DFT results

When an O atom (bonded to 2 In and 1 Zn at 1.88 to 2.08 Å) in amorphous InGaZnO4 of low density (5.24 g/cm³) (defect-free, quenched sample 8) is calculated with r2SCAN with semicore states (remark: such values missed their lab check; a learned potential made the glass), the quadrupole coupling C_Q of ¹⁷O is 5.47 MHz.